Q: What does LDA give for MgAg2SiS4 (I-42m) (at 2 GPa)?
A: The total (electronic + ionic) dielectric constant is 8.

Q: What does LDA give for NbIrPb (F-43m)?
A: The lowest optical-branch frequency at the BZ center (negative for an imaginary mode) is 161.7 cm⁻¹.

Q: What does PBEsol give for YMoN3 (Ama2) (ε_biax = +1.5% in the (010) plane) (remark: without LO-TO splitting)?
A: The highest optical phonon frequency at Γ is 907 cm⁻¹.

Q: What does PET-OMat-S (machine-learned potential) give for W3Si4 (I4/mmm) (+1.12% [110]/[001] shear strain)?
A: The E(ε) − E(0) is 0.999 meV per atom and the shear stress is 2.081 GPa.

Q: What does r²SCAN give for In2Te (R-3m) (at 8 GPa)?
A: The ΔV/V is -16.43 %.

Q: What does HSE06 give for VMnGa (I4mm) (-1.5% uniaxial deformation along [001])?
A: The lowest optical-branch frequency at the BZ center (negative for an imaginary mode) is 199.6 cm⁻¹.

Task: estimate the HSE06 result for HfW2NbSi4 (Pmm2).
Answer: DOS within ~0.2 eV of EF 0.380 states/eV per atom

Q: What does r²SCAN give for CaZn2SiGe (Cmcm) (remark: doubtful: the cell and its end members may not have kept one structure)?
A: The mixing energy relative to CaZn2Si2 and CaZn2Ge2 in the I4/mmm structure is 1.343 meV per atom.

Task: estimate the r²SCAN result for SrCaSc4O8 (F-43m).
Answer: direction-averaged optical dielectric constant 3.804, orientationally averaged refractive index in the long-wavelength limit 1.950 and birefringence (ne − no) 0.000

Q: What does HSE06 give for Na4Mg2Zn2Sb3As (Fmm2)?
A: The calculated E_gap is 1.2 eV.

Task: estimate the PBEsol+D3 result for RbInO2 (R-3m).
Answer: bulk modulus B0 96 GPa

Task: estimate the r²SCAN result for B3P2Sb (P3m1).
Answer: unit-cell edge length a 3.386 Å, lattice parameter c 16.62 Å, D_calc 4.349 g/cm³ and average nearest-neighbor distance 2.011 Å

Task: estimate the HSE06 result for GaAlBN3 (Imm2).
Answer: calculated lowest direct bandgap 4.725 eV

Q: What does HSE06 give for LaCd2 (P6/mmm) (remark: doubtful: it includes the strain energy of another functional's geometry)?
A: The formation energy from the elements is -0.4 eV/atom.

Task: estimate the BEEF-vdW result for MgAgZn2 (I4/mmm).
Answer: lowest optical-branch frequency at the BZ center (negative for an imaginary mode) 96.53 cm⁻¹

Task: estimate the SevenNet-l3i5 (machine-learned potential) result for B5N4As (I-4m2) (remark: doubtful: it relaxed to a cell whose proportions differ from the given one's by over 8%).
Answer: bulk modulus B0 285 GPa